Calculated properties

## an N vacancy near the interface of Si3N4 on GaN(1-100), 2.5 Å into the amorphous Si3N4 from interface 2, at a site bonded to 3 Si
HSE06 results
remark: one site in one model; a metastable level; not converged with the cell's size; this method missed its lab check
position of the vertical +3 → +2 level above the top of the valence band of GaN: 2.95 eV
relaxation energy after the vertical transition from charge +3 to +2: 1.40 eV
mass-weighted structural difference between the equilibrium geometries in charge states +3 and +2: 3.5 amu^½ Å

## Zn_2 cluster supported on bare rutile TiO₂(110), lowest total energy among the structures sampled, no cluster-surface reaction
r2SCAN+rVV10 results
remark: this method missed its lab check; depends on the slab's thickness
energy per atom to break the cluster up completely into isolated adatoms on the surface: 0.51 eV
reaction energy for cluster(N) → cluster(N−1) + isolated adatom, all adsorbed: 1.02 eV
E_form per atom (vs. bulk metal): 0.78 eV
cluster binding energy per atom with respect to atoms in vacuum (> 0 if bound): 0.90 eV

## gallium nitride (GaN), Mn–vacancy defect pair (Mn_Ga–V_N), charge -1, spin 2, about C1 symmetry, nucleus: N with 4 Ga at 1.92 to 1.97 Å, 3.59 Å from the atom with the most spin, mean of 2 alike
HSE06 results
remark: may be spin-contaminated
isotropic hyperfine parameter A_iso of ¹⁴N: -5.57 MHz
nitrogen-14 anisotropic hyperfine parameter (A∥ − a)/2: -0.38 MHz
CQ(¹⁴N): -0.21 MHz
η: 0.76
net spin within the atom's Voronoi cell: -0.042 electrons
spin-up minus spin-down s occupation in the atom's PAW sphere: -0.007 electrons

## reaction Rh(acac)(CO)2(g) + 9/2 chd(g) → Rh(s) + 9/2 C6H6(g) + 4 CO(g) + 2 H2(g) + 3 CH4(g), acac: acetylacetonate, chd: 1,3-cyclohexadiene
CCSD(T) with measured sublimation enthalpies results
heat of reaction at 298 K (ΔH): -1.34 eV

## (44-83) twin in WC-type TaN
PBEsol results
remark: not checked against measurements; a lower structure may exist; may not be converged; the cut leaves faces that lie above the crystal's plain ones
W_sep (work of separation): 4.45 J m⁻²

## B-Nb₂O₅ in C2/c, no. 15, Gd atom occupying a Nb lattice site (Gd_Nb), each chemical potential set to the energy per atom of the pure element
HSE06 results
remark: a hybrid suits this metal reservoir poorly; the guest's 4f shell is frozen; not checked against measurements
energy of formation for net charge 0 with the electron chemical potential at the VBM: 2.79 eV

## one S atom on free-standing graphene with a six-atom hole (one ring) whose 6 rim atoms are replaced by O
r2SCAN+rVV10 results
remark: r2SCAN+rVV10 missed the one such barrier measured
penetration TS energy referenced to an adatom on the defect-free sheet: 0.55 eV

## Ta-decorated Σ9 (114)[1-10] symmetric tilt grain boundary in bcc W, substitutional (W replaced), solute loading 1.17 atoms per nm²
PBEsol with spin–orbit coupling + Landauer transport results
remark: the same calculation in r2SCAN missed its lab check on pure metals' clean boundaries; may not be converged
solute-induced increase in specific grain boundary resistance: -0.020 fΩ m²
RA: 1.58 fΩ m²
1 − T̄ (T̄ = mean electron transmission probability): 56.0 %
G/A (Landauer): 0.3551 ×10¹⁵ S/m²